Pb₂HfRuO₆ (space group P4/mmm), at 5 GPa by PBE -> unit-cell edge length a 4.030 Å, c-axis lattice parameter 8.083 Å, mass per unit volume 9.992 g/cm^3, mean nearest-neighbor separation 2.163 Å
Ba₃Zr₂O₇ (space group I4/mmm) by r2SCAN -> volume per atom 16.1 Å³ per atom
Ga₂AlSbAs₂ (space group Pm) by PBE (remark: without LO-TO splitting) -> highest Γ-point phonon frequency 344 cm⁻¹
vacancy-ordered double perovskite Cs₂SnCl₆, uniaxially strained by +1.6% along [001] by PBEsol (remark: doubtful) -> reciprocal of the direction-averaged inverse hole effective mass 1.645 m₀
MgZn₃O₄ (space group P3m1), uniaxially strained by +1% along [0001] by PBEsol -> volume per atom 11.9 Å³ per atom
PdPtZn₂ (space group P4/mmm) by rVV10 -> N(E) within ~0.2 eV of E_F 0.322 states/eV per atom, mean Fermi velocity ⟨v_F⟩ 7.827 10⁵ m/s
C (space group Fd-3m), +1% biaxial strain in the (111) plane, other dimensions held by PBEsol -> lowest q = 0 optical phonon frequency ν_opt (minus sign if imaginary) 1272 cm⁻¹, mean high-frequency relative permittivity 5.907, isotropically averaged refractive index n(λ → ∞) 2.430, refractive index difference n_e − n_o -0.023 [observed: unstrained C (diamond, Fd-3m): electronic permittivity 5.66 (square of optical refractive index), refractive index 2.42 (average index); unstrained C (graphite, P63/mmc): size of the birefringence 0.5 (single crystal)]
Li₂TaNbO₆ (space group R3), +1.5% biaxial strain parallel to (112̄0) by PET-OMAD-S (machine-learned potential) -> strain energy 3.793 meV/atom, direction-averaged in-plane stress σ_ip (positive for tension) 3.715 GPa
AgCuCoSn (space group F-43m) by LDA -> N(E) within ~0.2 eV of E_F 0.714 states/eV per atom, mean Fermi velocity ⟨v_F⟩ 4.567 10⁵ m/s, near-E_F spin polarization -21.43 %, maximum spin magnetic moment on a single atom 0.398 μ_B
NbCuCo₂ (space group P4/mmm) by PBE -> N(E) within ~0.2 eV of E_F 0.201 states/eV per atom, mean Fermi velocity ⟨v_F⟩ 4.050 10⁵ m/s
Cu₄PtNi₂Al (space group R3̄m) by LDA -> N(E) within ~0.2 eV of E_F 0.508 states/eV per atom
Al₂SbAs (space group P4̄m2), at 4 GPa by MACE-MPA-0 (machine-learned potential) -> volume per atom 24.9 Å³ per atom